Calculated properties

DFT (r2SCAN) run on CdRh₂S₄ [Fd-3m] finished: energy above the hull (EAH) = 0.0 meV atom⁻¹, energy of cohesion = 4.08 eV per atom, calculated density = 5.59 g/cm3
r2SCAN+U+rVV10 run on RbTlCuBr₄ [P2₁] finished: energy above the hull (EAH) = 37 meV atom⁻¹, calculated density = 5.09 g/cm3, E_form (SOC) = -0.987 eV per atom